Simulation summary

Cd₂AsCl(112̄0) surface (R3m), 4.4 Å film by DFT-PBEsol -> E_surf 0.1 J/m2
ordered Mo₀.₇₅W₀.₂₅Si₂(010) surface (Immm), 3.9 Å film by r2SCAN+rVV10 (remark: doubtful: it includes the strain energy of another functional's geometry) -> E_surf 2.7 J/m2
HfTiCN(110) surface (P4/mmm), 6.7 Å film by PET-OMat-S (machine-learned potential) -> E_surf 1.4 J/m2
SnTiS₄(110) surface (Imma), 7.6 Å film by PBE+rVV10L (remark: doubtful: it includes the strain energy of another functional's geometry) -> E_surf 0.4 J/m2